First-principles data

## Sc4In3Te (scandium indium telluride) (No. 65)
PBEsol results
formation energy: -0.45 eV per atom

## BaTaAs2 (P63/mmc)
r2SCAN results
formation energy: -0.81 eV per atom

## Nb2W2CN2 (P1)
HSE06 results
remark: doubtful: it includes the strain energy of another functional's geometry
formation energy: -0.49 eV per atom

## MgInCoCl6 (magnesium indium cobalt chloride) (No. 149)
HSE06 results
remark: doubtful: it includes the strain energy of another functional's geometry
formation energy: -1.20 eV per atom

## Zn2In2GaGe (zinc indium gallium germanide) (No. 2), P-1 atomic arrangement with 67% mixed pairs
PBEsol results
formation energy: 0.07 eV per atom

## BaPbHf2O6 (barium lead hafnium oxide) (No. 25)
r2SCAN results
formation energy: -3.30 eV per atom

## Ca2Pt6Si (calcium platinum silicide) (No. 12)
optB88-vdW results
remark: doubtful: it includes the strain energy of another functional's geometry
formation energy: -0.83 eV per atom

## Ag-Zn-Al compound Ag2Zn3Al3 (No. 155)
PET-OMat-S (machine-learned potential) results
formation energy: -0.02 eV per atom